| formula | symmetry | functional | result |
|---|---|---|---|
| SnCdCu$_{2}$TeSe$_{3}$ | Cm | the study of doping limits (r2SCAN+rVV10, against HSE06's band edges) | n-type Fermi-level limit below E$_{C}$ 0.10 eV; p-type Fermi-level pinning energy above the valence-band maximum 0.02 eV |
| PrAuTe2 | Pbcm | the study of doping limits (r2SCAN+rVV10, against HSE06's band edges) | n-type Fermi-level limit below E$_{C}$ 0.04 eV |
| CdAg$_{2}$O$_{4}$ | I4$_{1}$/amd | the study of doping limits (r2SCAN, against HSE06's band edges) | n-type Fermi-level limit below E$_{C}$ -0.11 eV; p-type Fermi-level pinning energy above the valence-band maximum 0.51 eV |
| AlBa$_{2}$Se$_{4}$ | P2$_{1}$/c | the study of doping limits (r2SCAN+rVV10, against HSE06's band edges) | n-type Fermi-level limit below E$_{C}$ 0.37 eV; p-type Fermi-level pinning energy above the valence-band maximum 0.10 eV; max(n-type doping limit below CBM, p-type doping limit above VBM) 0.37 eV |
| InLaS$_{3}$ | Pnma | the study of doping limits (r2SCAN, against HSE06's band edges) | n-type Fermi-level limit below E$_{C}$ 0.067 eV; p-type Fermi-level pinning energy above the valence-band maximum 0.31 eV |
| zinc-blende GeSi | F-43m | the study of doping limits (r2SCAN, against HSE06's band edges) | n-type Fermi-level limit below E$_{C}$ -0.66 eV; p-type Fermi-level pinning energy above the valence-band maximum -1.51 eV; doping limit (lesser of n-type and p-type) -1.51 eV |
| Ga$_{2}$Cu$_{2}$TeSe$_{3}$ | C2 | the study of doping limits (r2SCAN+rVV10, against HSE06's band edges) | n-type Fermi-level limit below E$_{C}$ 0.59 eV; p-type Fermi-level pinning energy above the valence-band maximum -0.22 eV; max(n-type doping limit below CBM, p-type doping limit above VBM) 0.59 eV |
| CdLaPO | R$\bar{3}$m | the study of doping limits (r2SCAN, against HSE06's band edges) | n-type Fermi-level limit below E$_{C}$ 0.62 eV; p-type Fermi-level pinning energy above the valence-band maximum -0.14 eV |
| Sr(N3)2 | Fddd | the study of doping limits (r2SCAN+rVV10, against HSE06's band edges) | n-type Fermi-level limit below E$_{C}$ -0.12 eV; p-type Fermi-level pinning energy above the valence-band maximum 2.65 eV |
| SnHgCu$_{2}$SeS$_{3}$ | Cm | the study of doping limits (r2SCAN, against HSE06's band edges) | n-type Fermi-level limit below E$_{C}$ -0.15 eV; p-type Fermi-level pinning energy above the valence-band maximum 0.18 eV |
| Zn$_{2}$MgS$_{3}$ | Cmc2$_{1}$ | the study of doping limits (r2SCAN, against HSE06's band edges) | n-type Fermi-level limit below E$_{C}$ 0.28 eV; p-type Fermi-level pinning energy above the valence-band maximum -0.03 eV; max(n-type doping limit below CBM, p-type doping limit above VBM) 0.28 eV |
| AlAsO$_{3}$ | R$\bar{3}$ | the study of doping limits (r2SCAN+rVV10, against HSE06's band edges) | n-type Fermi-level limit below E$_{C}$ 1.45 eV; p-type Fermi-level pinning energy above the valence-band maximum 0.50 eV; doping limit (lesser of n-type and p-type) 0.50 eV |
| SnHfO$_{4}$ | Cmmm | the study of doping limits (r2SCAN, against HSE06's band edges) | n-type Fermi-level limit below E$_{C}$ -0.45 eV; p-type Fermi-level pinning energy above the valence-band maximum 0.67 eV |
| Pt$_{4}$SrP$_{6}$ | C2/c | the study of doping limits (r2SCAN, against HSE06's band edges) | n-type Fermi-level limit below E$_{C}$ -0.45 eV; p-type Fermi-level pinning energy above the valence-band maximum -0.80 eV |
| Zn$_{4}$MgSe$_{5}$ | P3m1 | the study of doping limits (r2SCAN+rVV10, against HSE06's band edges) | n-type Fermi-level limit below E$_{C}$ -0.04 eV; p-type Fermi-level pinning energy above the valence-band maximum -0.24 eV |
| inverse spinel In$_{2}$MgO$_{4}$ | Imma | the study of doping limits (r2SCAN, against HSE06's band edges) | n-type Fermi-level limit below E$_{C}$ -0.70 eV; p-type Fermi-level pinning energy above the valence-band maximum 2.04 eV; doping limit (lesser of n-type and p-type) -0.70 eV |
| CdBeGe$_{2}$P$_{4}$ | I$\bar{4}$ | the study of doping limits (r2SCAN, against HSE06's band edges) | n-type Fermi-level limit below E$_{C}$ 0.16 eV; p-type Fermi-level pinning energy above the valence-band maximum 0.25 eV |
| SnTiSe$_{3}$ | Pnma | the study of doping limits (r2SCAN, against HSE06's band edges) | n-type Fermi-level limit below E$_{C}$ -0.139 eV |
| SnCdTeO$_{6}$ | P312 | the study of doping limits (r2SCAN, against HSE06's band edges) | n-type Fermi-level limit below E$_{C}$ -0.61 eV; p-type Fermi-level pinning energy above the valence-band maximum 2.12 eV |
| SiSe | Cmc2$_{1}$ | the study of doping limits (r2SCAN+rVV10, against HSE06's band edges) | n-type Fermi-level limit below E$_{C}$ -0.31 eV; p-type Fermi-level pinning energy above the valence-band maximum -1.34 eV; doping limit (lesser of n-type and p-type) -1.34 eV |
| KSi3As3 | Pbam | the study of doping limits (r2SCAN, against HSE06's band edges) | n-type Fermi-level limit below E$_{C}$ 0.06 eV |
| wurtzite CdS | P63mc | the study of doping limits (r2SCAN, against HSE06's band edges) | n-type Fermi-level limit below E$_{C}$ -0.90 eV; p-type Fermi-level pinning energy above the valence-band maximum -0.06 eV; max(n-type doping limit below CBM, p-type doping limit above VBM) -0.06 eV |
| MgAg$_{2}$SiS$_{4}$ | I$\bar{4}$2m | the study of doping limits (r2SCAN, against HSE06's band edges) | n-type Fermi-level limit below E$_{C}$ 1.47 eV; p-type Fermi-level pinning energy above the valence-band maximum 0.15 eV; max(n-type doping limit below CBM, p-type doping limit above VBM) 1.47 eV |
| MgTa2O6 | P42/mnm | the study of doping limits (r2SCAN, against HSE06's band edges) | n-type Fermi-level limit below E$_{C}$ 0.13 eV; p-type Fermi-level pinning energy above the valence-band maximum 1.73 eV |